1. Na3Al2(PO4)3 (Ia-3d): r²SCAN B0 142 GPa
2. Hf13TaAs14 (P63): r²SCAN B0 137 GPa
3. GaAlO3 (R32): r²SCAN B0 246 GPa
4. GdSn22SbO48 (Cmm2): r²SCAN B0 203 GPa